Calculated properties

CrB-type YSi in Cmcm, -4.5% uniaxial strain along [010], other dimensions held
functional: r2SCAN
density of states N(E) averaged over approximately EF ± 0.2 eV: 0.472 states/eV per atom
mean magnitude of the group velocity on the Fermi surface: 4.764 10⁵ m/s
strain energy per atom: 32.25 meV atom⁻¹
uniaxial tensile stress (negative in compression): -11.13 GPa

HfTi3N4Br4 in Pm
functional: MGGAC
me*: 1.28 mₑ

Al1 Ca1 Mg1 in P4/nmm, #129, pressurized to 2 GPa
functional: r2SCAN
remark: doubtful
density of states N(E) averaged over approximately EF ± 0.2 eV: 0.368 states/eV per atom

Ag2 Ba2 In1 in Immm, #71
functional: HSEsol
calculated bandgap: 0.00 eV